At the collision theory for hard spheres 5 Å across level, the gas-phase reaction RuO4 + Si(NH2)3 → RuO3 + Si(O)(NH2)3 (second reactant: a molecular model of a K centre, which is a threefold Si with an unpaired electron; surface modeled: silicon nitride) (remark: not checked against measurements; no saddle was found, and the real rate may be far lower; the pair has a much lower bound form, so the molecule may stay on the site instead; one step's saddle wasn't found in DFT; the pair may be trapped as a complex) shows a decadic logarithm of an upper limit on the reaction rate constant in cm³ per molecule per second at 100 °C in the high-pressure limit of -9.5, a decadic logarithm of an upper limit on the reaction rate constant in cm³ per molecule per second at 200 °C in the high-pressure limit of -9.5, a decadic logarithm of an upper limit on the reaction rate constant in cm³ per molecule per second at 300 °C in the high-pressure limit of -9.4 and a decadic logarithm of an upper limit on the reaction rate constant in cm³ per molecule per second at 400 °C in the high-pressure limit of -9.4.

At the collision-limit rate theory on ωB97M-V//ωB97X-D3(BJ) level, the protolytic elimination of HCl from SnCl2 + CH3OH to form Sn(CH3O)Cl in the gas phase (remark: this method missed its lab check on rates; no saddle was found, and the real rate may be far lower) shows a decadic logarithm of an upper limit on the reaction rate constant in cm³ per molecule per second at 100 °C in the high-pressure limit of -17.0, a decadic logarithm of an upper limit on the reaction rate constant in cm³ per molecule per second at 200 °C in the high-pressure limit of -15.5, a decadic logarithm of an upper limit on the reaction rate constant in cm³ per molecule per second at 300 °C in the high-pressure limit of -14.6 and a decadic logarithm of an upper limit on the reaction rate constant in cm³ per molecule per second at 400 °C in the high-pressure limit of -13.9.

At the collision-limit rate theory on ωB97M-V//ωB97X-D3(BJ) level, the protolytic elimination of HCl from InCl3 + N2H4 to form In(NH2NH)Cl2 in the gas phase (remark: this method missed its lab check on rates; no saddle was found, and the real rate may be far lower; the pair may be trapped as a complex) shows a decadic logarithm of an upper limit on the reaction rate constant in cm³ per molecule per second at 100 °C in the high-pressure limit of -22.1, a decadic logarithm of an upper limit on the reaction rate constant in cm³ per molecule per second at 200 °C in the high-pressure limit of -19.4, a decadic logarithm of an upper limit on the reaction rate constant in cm³ per molecule per second at 300 °C in the high-pressure limit of -17.6 and a decadic logarithm of an upper limit on the reaction rate constant in cm³ per molecule per second at 400 °C in the high-pressure limit of -16.3.

At the collision-limit rate theory on CCSD(T)//ωB97X-D3(BJ) level, the gas-phase ligand exchange ScBr3 + AlCl3 → ScBr2Cl + AlBrCl2 (remark: not checked against measurements; no saddle was found, and the real rate may be far lower; the pair may be trapped as a complex) shows a decadic logarithm of an upper limit on the reaction rate constant in cm³ per molecule per second at 100 °C in the high-pressure limit of -9.7, a decadic logarithm of an upper limit on the reaction rate constant in cm³ per molecule per second at 200 °C in the high-pressure limit of -9.7, a decadic logarithm of an upper limit on the reaction rate constant in cm³ per molecule per second at 300 °C in the high-pressure limit of -9.6 and a decadic logarithm of an upper limit on the reaction rate constant in cm³ per molecule per second at 400 °C in the high-pressure limit of -9.6.

According to collision-limit rate theory on CCSD(T)//ωB97X-D3(BJ), the gas-phase oxidative addition of SiH2Cl2 to Pt(CH3)2 to form PtH(SiHCl2)(CH3)2 (remark: the same calculation in ωB97M-V missed its lab check on rates; no saddle was found, and the real rate may be far lower; a species has a lower, rearranged form; may be far slower at low pressure; the bond is only partly broken in the product) has a decadic logarithm of an upper limit on the reaction rate constant in cm³ per molecule per second at 100 °C in the high-pressure limit of -9.6, a decadic logarithm of an upper limit on the reaction rate constant in cm³ per molecule per second at 200 °C in the high-pressure limit of -9.5, a decadic logarithm of an upper limit on the reaction rate constant in cm³ per molecule per second at 300 °C in the high-pressure limit of -9.5 and a decadic logarithm of an upper limit on the reaction rate constant in cm³ per molecule per second at 400 °C in the high-pressure limit of -9.4.

According to collision-limit rate theory on CCSD(T)//ωB97X-D3(BJ), the gas-phase ligand-exchange reaction ZrCl4 + AlH(CH3)2 → ZrHCl3 + Al(CH3)2Cl (remark: not checked against measurements; no saddle was found, and the real rate may be far lower) has a decadic logarithm of an upper limit on the reaction rate constant in cm³ per molecule per second at 100 °C in the high-pressure limit of -12.8, a decadic logarithm of an upper limit on the reaction rate constant in cm³ per molecule per second at 200 °C in the high-pressure limit of -11.9, a decadic logarithm of an upper limit on the reaction rate constant in cm³ per molecule per second at 300 °C in the high-pressure limit of -11.3 and a decadic logarithm of an upper limit on the reaction rate constant in cm³ per molecule per second at 400 °C in the high-pressure limit of -10.9.

At the collision-limit rate theory on PBE0-D3(BJ)//ωB97X-D3(BJ) level, the protolytic elimination of HCl from ZnCl2 + N2H4 to form Zn(NH2NH)Cl in the gas phase (remark: the same calculation in ωB97M-V missed its lab check on rates; no saddle was found, and the real rate may be far lower) shows a decadic logarithm of an upper limit on the reaction rate constant in cm³ per molecule per second at 100 °C in the high-pressure limit of -24.2, a decadic logarithm of an upper limit on the reaction rate constant in cm³ per molecule per second at 200 °C in the high-pressure limit of -20.9, a decadic logarithm of an upper limit on the reaction rate constant in cm³ per molecule per second at 300 °C in the high-pressure limit of -18.6 and a decadic logarithm of an upper limit on the reaction rate constant in cm³ per molecule per second at 400 °C in the high-pressure limit of -17.1.

According to collision theory for hard spheres 5 Å across, the gas-phase ligand-exchange reaction MoO2F2 + Al(C2H5)3 → MoO2(C2H5)F + Al(C2H5)2F (remark: not checked against measurements; no saddle was found, and the real rate may be far lower) has a decadic logarithm of an upper limit on the reaction rate constant in cm³ per molecule per second at 100 °C in the high-pressure limit of -9.6, a decadic logarithm of an upper limit on the reaction rate constant in cm³ per molecule per second at 200 °C in the high-pressure limit of -9.5, a decadic logarithm of an upper limit on the reaction rate constant in cm³ per molecule per second at 300 °C in the high-pressure limit of -9.5 and a decadic logarithm of an upper limit on the reaction rate constant in cm³ per molecule per second at 400 °C in the high-pressure limit of -9.4.

According to collision-limit rate theory on r2SCAN-D4//ωB97X-D3(BJ), the gas-phase abstraction pathway from MoO2I2 + SiH3 to MoO2I + SiH3I (remark: not checked against measurements; no saddle was found, and the real rate may be far lower) has a decadic logarithm of an upper limit on the reaction rate constant in cm³ per molecule per second at 100 °C in the high-pressure limit of -9.4, a decadic logarithm of an upper limit on the reaction rate constant in cm³ per molecule per second at 200 °C in the high-pressure limit of -9.4, a decadic logarithm of an upper limit on the reaction rate constant in cm³ per molecule per second at 300 °C in the high-pressure limit of -9.3 and a decadic logarithm of an upper limit on the reaction rate constant in cm³ per molecule per second at 400 °C in the high-pressure limit of -9.3.

At the collision-limit rate theory on PBE0-D3(BJ)//ωB97X-D3(BJ) level, gas-phase protolytic ligand exchange between AlCl3 and CH3CH(CH3)OH forming Al(CH3CH(CH3)O)Cl2 and HCl (remark: the same calculation in ωB97M-V missed its lab check on rates; no saddle was found, and the real rate may be far lower; the pair may be trapped as a complex) shows a decadic logarithm of an upper limit on the reaction rate constant in cm³ per molecule per second at 100 °C in the high-pressure limit of -13.0, a decadic logarithm of an upper limit on the reaction rate constant in cm³ per molecule per second at 200 °C in the high-pressure limit of -12.6, a decadic logarithm of an upper limit on the reaction rate constant in cm³ per molecule per second at 300 °C in the high-pressure limit of -12.3 and a decadic logarithm of an upper limit on the reaction rate constant in cm³ per molecule per second at 400 °C in the high-pressure limit of -12.1.

At the collision-limit rate theory on r2SCAN-D4//ωB97X-D3(BJ) level, the gas-phase ligand exchange ScCl3 + AlH(CH3)2 → ScHCl2 + Al(CH3)2Cl (remark: not checked against measurements; no saddle was found, and the real rate may be far lower; the pair may be trapped as a complex) shows a decadic logarithm of an upper limit on the reaction rate constant in cm³ per molecule per second at 100 °C in the high-pressure limit of -16.3, a decadic logarithm of an upper limit on the reaction rate constant in cm³ per molecule per second at 200 °C in the high-pressure limit of -14.6, a decadic logarithm of an upper limit on the reaction rate constant in cm³ per molecule per second at 300 °C in the high-pressure limit of -13.5 and a decadic logarithm of an upper limit on the reaction rate constant in cm³ per molecule per second at 400 °C in the high-pressure limit of -12.7.

At the collision theory for hard spheres 5 Å across level, the gas-phase ligand-exchange reaction TaBr5 + AlH(CH3)2 → TaHBr4 + Al(CH3)2Br (remark: not checked against measurements; no saddle was found, and the real rate may be far lower) shows a decadic logarithm of an upper limit on the reaction rate constant in cm³ per molecule per second at 100 °C in the high-pressure limit of -9.5, a decadic logarithm of an upper limit on the reaction rate constant in cm³ per molecule per second at 200 °C in the high-pressure limit of -9.5, a decadic logarithm of an upper limit on the reaction rate constant in cm³ per molecule per second at 300 °C in the high-pressure limit of -9.4 and a decadic logarithm of an upper limit on the reaction rate constant in cm³ per molecule per second at 400 °C in the high-pressure limit of -9.4.

At the collision-limit rate theory on CCSD(T)//ωB97X-D3(BJ) level, the gas-phase ligand exchange AlH(CH3)2 + Zn(C2H5)2 → Al(C2H5)(CH3)2 + ZnH(C2H5) (remark: not checked against measurements; no saddle was found, and the real rate may be far lower) shows a decadic logarithm of an upper limit on the reaction rate constant in cm³ per molecule per second at 100 °C in the high-pressure limit of -9.5, a decadic logarithm of an upper limit on the reaction rate constant in cm³ per molecule per second at 200 °C in the high-pressure limit of -9.4, a decadic logarithm of an upper limit on the reaction rate constant in cm³ per molecule per second at 300 °C in the high-pressure limit of -9.4 and a decadic logarithm of an upper limit on the reaction rate constant in cm³ per molecule per second at 400 °C in the high-pressure limit of -9.4.

According to collision theory for hard spheres 5 Å across, the gas-phase oxidative addition Ru(dmbd)(CO)2 + SiH2Cl2 → RuH(SiHCl2)(dmbd)(CO)2 (dmbd: 2,3-dimethylbutadiene) (remark: not checked against measurements; no saddle was found, and the real rate may be far lower; may be far slower at low pressure) has a decadic logarithm of an upper limit on the reaction rate constant in cm³ per molecule per second at 100 °C in the high-pressure limit of -9.6, a decadic logarithm of an upper limit on the reaction rate constant in cm³ per molecule per second at 200 °C in the high-pressure limit of -9.5, a decadic logarithm of an upper limit on the reaction rate constant in cm³ per molecule per second at 300 °C in the high-pressure limit of -9.5 and a decadic logarithm of an upper limit on the reaction rate constant in cm³ per molecule per second at 400 °C in the high-pressure limit of -9.5.

According to collision theory for hard spheres 5 Å across, the gas-phase ligand exchange Al(N(CH3)2)3 + Al(CH3)3 → Al(N(CH3)2)2(CH3) + Al(N(CH3)2)(CH3)2 (remark: not checked against measurements; no saddle was found, and the real rate may be far lower; the pair may be trapped as a complex) has a decadic logarithm of an upper limit on the reaction rate constant in cm³ per molecule per second at 100 °C in the high-pressure limit of -9.5, a decadic logarithm of an upper limit on the reaction rate constant in cm³ per molecule per second at 200 °C in the high-pressure limit of -9.5, a decadic logarithm of an upper limit on the reaction rate constant in cm³ per molecule per second at 300 °C in the high-pressure limit of -9.4 and a decadic logarithm of an upper limit on the reaction rate constant in cm³ per molecule per second at 400 °C in the high-pressure limit of -9.4.

At the collision theory for hard spheres 5 Å across level, the gas-phase ligand-exchange reaction MoF5 + AlH3 → MoHF4 + AlH2F (remark: not checked against measurements; no saddle was found, and the real rate may be far lower; the pair may be trapped as a complex) shows a decadic logarithm of an upper limit on the reaction rate constant in cm³ per molecule per second at 100 °C in the high-pressure limit of -9.4, a decadic logarithm of an upper limit on the reaction rate constant in cm³ per molecule per second at 200 °C in the high-pressure limit of -9.3, a decadic logarithm of an upper limit on the reaction rate constant in cm³ per molecule per second at 300 °C in the high-pressure limit of -9.3 and a decadic logarithm of an upper limit on the reaction rate constant in cm³ per molecule per second at 400 °C in the high-pressure limit of -9.2.